Simulation summary

Task: estimate the RPBE on rescaled r2SCAN geometries result for a freestanding 2.48 nm (010) film of ZrSi2 (Cmcm) (16 atomic layers thick, Si surface and Zr subsurface layers on each side, 2.14 Å apart before relaxation) (remark: not checked against measurements).
Answer: energy per atom relative to the bulk crystal at 0 K (excess atoms referenced to diamond-structure Si) 0.149 eV atom⁻¹ and 0 K surface excess energy per nominal area with a diamond-cubic silicon reservoir for off-stoichiometric atoms 1.75 J/m2

Task: estimate the r2SCAN on rescaled PBEsol geometries result for a free-standing wire, 0.83 nm across and running along [111], of Co (Fm-3m) (31 atoms in one repeat length) (remark: not checked against measurements).
Answer: E − E_bulk per atom at 0 K 0.926 eV atom⁻¹ and surface excess energy based on nominal area at 0 K 2.87 J/m2

Q: What does r2SCAN give for a freestanding 1.91 nm (100) film of OsSi (Pm-3m) (13 atomic layers, symmetric Si termination) (remark: not checked against measurements; magnetic here, unlike the bulk, perhaps spuriously)?
A: The energy per atom relative to the bulk crystal at 0 K (excess atoms referenced to diamond-structure Si) is 0.191 eV atom⁻¹ and the 0 K surface excess energy per nominal area with a diamond-cubic silicon reservoir for off-stoichiometric atoms is 2.30 J/m2.

Q: What does RPBE on rescaled r2SCAN geometries give for a freestanding 0.64 nm (110) film of OsAl (Pm-3m) (3-layer slab) (remark: not checked against measurements)?
A: The E − E_bulk per atom at 0 K is 0.603 eV atom⁻¹ and the surface excess energy based on nominal area at 0 K is 2.23 J/m2.